Au₂CdPbS₂Se₂ in Fmm2 (lattice fixed to that of Ag₂CdPbS₂Se₂) was studied in r²SCAN, where its lowest zone-centre optic mode frequency (negative when imaginary) equals -25.94 1/cm. AuLaP₂Zn in P3m1 was studied in HSE06, where its lowest zone-centre optic mode frequency (negative when imaginary) equals 57.35 1/cm. CCaNNi in P4/nmm was studied in GGA-PBEsol, where its lowest zone-centre optic mode frequency (negative when imaginary) equals 149.4 1/cm, its ρph(300 K) in the ab plane equals 36.66 μΩ·cm, its phonon contribution to the c-axis resistivity at room temperature equals 58.62 μΩ·cm, its e-ph coupling constant equals 0.383 and its mean free path le of conduction electrons at room temperature equals 4.633 nm. Within HSE06, AlNi₄Y in Cmmm is found to have a lowest zone-centre optic mode frequency (negative when imaginary) of 110.9 1/cm. Mo2ZrN in Cmmm (on the lattice of Hf2ZrN) was studied in r²SCAN, where its lowest zone-centre optic mode frequency (negative when imaginary) equals 61.71 1/cm. Within rVV10, HgSe in Pnma is found to have a lowest zone-centre optic mode frequency (negative when imaginary) of 14.85 1/cm. Ag₄Te₄Ti in I4̄2m (ε_biax = -4.5% in the (110) plane) was studied in GGA-PBEsol, where its lowest zone-centre optic mode frequency (negative when imaginary) equals 20.50 1/cm. CaGeN in P4/nmm (+3% [001] uniaxial strain) was studied in r²SCAN, where its lowest zone-centre optic mode frequency (negative when imaginary) equals 124.9 1/cm. CdF₆Na₂ in Fm3̄m was studied in GGA-PBEsol, where its lowest zone-centre optic mode frequency (negative when imaginary) equals -111.0 1/cm. Within r²SCAN, GeHfO₄ in I4̄m2 is found to have a lowest zone-centre optic mode frequency (negative when imaginary) of 142.9 1/cm, an average lattice thermal conductivity at room temperature of 13.37 W/m·K, a κL perpendicular to c at room temperature of 14.82 W/m·K and a κl,avg (300 K, no isotope scattering) of 13.45 W/m·K. Within vdW-DF2, K2MgTiTe4 in I-42m is found to have a lowest zone-centre optic mode frequency (negative when imaginary) of 49.37 1/cm. AuLaSb in P3m1 was studied in r²SCAN, where its lowest zone-centre optic mode frequency (negative when imaginary) equals 71.05 1/cm. NiCu3Al2 in P-3m1 was studied in GGA-PBEsol, where its lowest zone-centre optic mode frequency (negative when imaginary) equals 72.87 1/cm. Al₅NiRu₄ in P4/mmm was studied in PET-OMat-S (machine-learned potential), where its lowest zone-centre optic mode frequency (negative when imaginary) equals 80.84 1/cm. Cd2SnS2Te in P3m1 (on the lattice of Pb2SnS2Te) was studied in GGA-PBEsol, where its lowest zone-centre optic mode frequency (negative when imaginary) equals -26.79 1/cm. Within GGA-PBEsol, ordered Hg₀.₂Zn₀.₈Se₀.₂Te₀.₈ in Cm (ε_biax = +0.75% in the (001) plane) is found to have a lowest zone-centre optic mode frequency (negative when imaginary) of 26.85 1/cm. Within GGA-PBEsol, RuMn in R-3m (on the lattice of NiMn) is found to have a lowest zone-centre optic mode frequency (negative when imaginary) of 104.0 1/cm. H₂PtRb in Cmcm was studied in GGA-PBEsol, where its lowest zone-centre optic mode frequency (negative when imaginary) equals 10.92 1/cm. Within LDA, Ba₂Nb₂O₇ in C2/m is found to have a lowest zone-centre optic mode frequency (negative when imaginary) of 56.35 1/cm. AlBa₂BiO₆ in Fm3̄m was studied in MACE-MPA-0+D3(BJ) (machine-learned potential), where its lowest zone-centre optic mode frequency (negative when imaginary) equals 98.14 1/cm. Within GGA-PBEsol, InPd₃ in Pm3̄m (+1.6% [110] uniaxial strain) is found to have a lowest zone-centre optic mode frequency (negative when imaginary) of 117.2 1/cm. ordered Cd₀.₄Hg₀.₂Zn₀.₄S in R3m was studied in r²SCAN, where its lowest zone-centre optic mode frequency (negative when imaginary) equals 23.63 1/cm. CSiTi₂ in P4/mmm (-1% [100] uniaxial strain) was studied in SevenNet-l3i5 (machine-learned potential), where its lowest zone-centre optic mode frequency (negative when imaginary) equals -201.2 1/cm. Within PBEsol+D3, ordered Cd₀.₇₅Zn₀.₂₅Te₀.₇₅S₀.₂₅ in Pmm2 is found to have a lowest zone-centre optic mode frequency (negative when imaginary) of 15.61 1/cm.